| formula | system | method | remark | result |
|---|---|---|---|---|
| bare CoSi2(111), ending in a Si-Co-Si trilayer | reaction MoO2Cl2 → MoO2Cl* + Cl* at a full inhibitor layer of aniline (bound by aniline → C6H6N* + H*; 3.6 per nm²), 1.10 nm² cell | optB88-vdW//r2SCAN+rVV10 | not checked against measurements; from a constrained structure, not a true saddle; the inhibitors move aside, over an unknown barrier; the top may be a constrained point on the way into the layer | transition-state energy relative to the separated reactants 0.06 eV; ETS(inhibited) − ETS(uninhibited), each at its best site 2.50 eV |
| bare (100) face of TiN | bis(ethylcyclopentadienyl)ruthenium adsorbed on a full inhibitor layer of 1,3-diisopropylimidazol-2-ylidene (bound by IiPr → C9H15N2* + ½ H2; 1.7 per nm²), 1.78 nm² cell | transition-state theory on rev-vdW-DF2//r2SCAN+rVV10 | not checked against measurements; with estimated vibrations | molecular desorption activation energy from the local Arrhenius slope at 250 °C 0.70 eV; log10 of the molecular desorption rate constant in s⁻¹ at 150 °C 9.8; log10 of the molecular desorption rate constant in s⁻¹ at 250 °C 11.5; log10 of the molecular desorption rate constant in s⁻¹ at 350 °C 12.5 |
| disordered RuO2 on Ru(0001) with an OH density of 3.8 nm⁻² (ruthenium native-oxide model) | reaction [C4H9S]* + MoCl5 → Cl* + [C4H9S]MoCl4 at a full inhibitor layer of butanethiol (bound by BuSH + OH* → C4H9S* + H2O; 3.8 per nm²), less one molecule per cell,, 1.57 nm² cell | optB88-vdW//r2SCAN+rVV10 | not checked against measurements; its electronic state is in doubt; one patch of a glass that a learned potential made; the reference layer relaxed to a lower form | overall reaction energy, separated reactants to separated products 0.47 eV |
| amorphous HfO2 with 6.7 OH per nm² | reaction [C6H6N]* + Hf(NO3)4 → NO3* + [C6H6N]Hf(NO3)3 at a full inhibitor layer of aniline (bound by aniline + OH* → C6H6N* + H2O; 4.2 per nm²), 1.19 nm² cell, gas at 10 Pa | transition-state theory on rev-vdW-DF2//r2SCAN+rVV10 | not checked against measurements; from a constrained structure, not a true saddle; one patch of a glass that a learned potential made; the true top may be higher; with estimated vibrations | log10 of the site-normalized net reaction rate in s⁻¹ at 150 °C, with competing channels neglected -19.4; log10 of the site-normalized net reaction rate in s⁻¹ at 250 °C, with competing channels neglected -16.4; log10 of the site-normalized net reaction rate in s⁻¹ at 350 °C, with competing channels neglected -14.4 |
| methylated amorphous SiO2 as a model for SiOCH, with 2.8 Si–CH3 nm⁻² and 1.4 OH nm⁻² | (1,3-cyclohexadiene)(methylcyclopentadienyl)iridium adsorbed, 1.45 nm² cell | r2SCAN+rVV10 | not checked against measurements; one patch of a glass that a learned potential made; the slab may have a lower form | molecular E_ads, negative for exothermic adsorption -0.81 eV |
| Cu (111), bare | reaction HfCp2Me2 → HfC11H13* + CH3* (HfCp2Me2 = bis(cyclopentadienyl)dimethylhafnium) at a full inhibitor layer of aniline (bound by aniline → C6H6N* + ½ H2; 5.4 per nm²), 1.48 nm² cell, gas at 10 Pa | transition-state theory on rev-vdW-DF2//r2SCAN+rVV10 | not checked against measurements; a surface atom is drawn up, over an unknown barrier; from a constrained structure, not a true saddle; the final products' energy is unknown; the top may be a constrained point on the way into the layer; with estimated vibrations | log10 of the site-normalized net reaction rate in s⁻¹ at 150 °C, with competing channels neglected -47.8; log10 of the site-normalized net reaction rate in s⁻¹ at 250 °C, with competing channels neglected -39.1; log10 of the site-normalized net reaction rate in s⁻¹ at 350 °C, with competing channels neglected -33.1 |
| (2×1)-O/W(110) with 1/2 ML of O at 3-fold sites | reaction Ru(EtCp)2 → C14H17Ru* + H* (by C-H scission, on the surface's metal atoms; Ru(EtCp)2 = bis(ethylcyclopentadienyl)ruthenium) at a full inhibitor layer of (dimethylamino)trimethylsilane (bound by SiMe3(NMe2) → SiC3H9* + C2H6N*; 1.2 per nm²), 1.70 nm² cell, gas at 10 Pa | transition-state theory on r2SCAN+rVV10 | not checked against measurements; assumes that the H is carried off; with estimated vibrations | log10 of the site-normalized net reaction rate in s⁻¹ at 150 °C, with competing channels neglected -4.5; log10 of the site-normalized net reaction rate in s⁻¹ at 250 °C, with competing channels neglected -3.8; log10 of the site-normalized net reaction rate in s⁻¹ at 350 °C, with competing channels neglected -3.3 |
| hydroxylated hexagonal La2O3(0001), with 10.0 OH per nm² | reaction Hf(NMe2)4 → Hf(NMe2)3* + NMe2* (Hf(NMe2)4 = tetrakis(dimethylamido)hafnium), 1.20 nm² cell | ωB97M-V//r2SCAN+rVV10 | r2SCAN+rVV10 missed its lab check on barriers; a lower path may exist; includes a rearrangement of the surface; the slab has a lower form; the surface has many forms, and lower ones may exist | activation energy Ea referenced to the adsorbed state 1.46 eV |